At the PBEsol ΔSCF on r2SCAN+rVV10 geometries level, a surface Si atom (bonded to 3 Si, and to N of the adsorbate; 0.2 Å below the adsorbate-free surface's top heavy atom) beside reacted SiH3(NMe2) (split into SiH3 (on Si) and C2H6N (on Si)) on pristine p(2×2)-reconstructed Si(100) with buckled dimers (adsorbed at an areal density of 0.85/nm²) (remark: its lab check passed, but had no case like this; other products may be lower) shows a Si 2p3/2 BE (vs. E_vac of the adsorbate-free surface, one-point calibration to experiment) of 104.90 eV and an E_B(Si 2p3/2) − E_B(substrate Si 2p3/2) of 0.56 eV.